First-principles data

a-InZnO (In:Zn = 1:1), In atom (bonded to 5 O; 3.28 Å from the defect) at interstitial H (charge +1; as a hydroxyl; nearest metals Zn at 2.3 Å, Zn at 2.3 Å, Zn at 2.6 Å, Zn at 2.9 Å and In at 3.0 Å) by HSE06 on r2SCAN geometries (remark: such values missed their lab check, which had only other elements; a learned potential made the glass) → ¹¹⁵In quadrupole coupling C_Q (eQV_zz/h) -162 MHz